C<sub>2</sub>Ti<sub>3</sub>Zn (P6<sub>3</sub>/mmc), substitutional Hf on the Ti site (3-fold site), 1 in every 24 substituted / SevenNet-0 (machine-learned potential) / substitution energy: 0.27 eV
Al<sub>4</sub>CoCu (P3m1), substitutional Si on the Al site (next to 9 Al and 3 Cu), 1 in every 16 substituted / r2SCAN / substitution energy: 0.59 eV
Hf<sub>2</sub>O (Pnnm), substitutional Se on the O site, 1 in every 8 substituted / LDA (remark: doubtful: it includes the strain energy of another functional's geometry) / substitution energy: 6.12 eV
AuGa<sub>2</sub>Se<sub>4</sub> (P-42m), substitutional Fe on the Ga site, 1 in every 8 substituted / PBEsol / substitution energy: 1.06 eV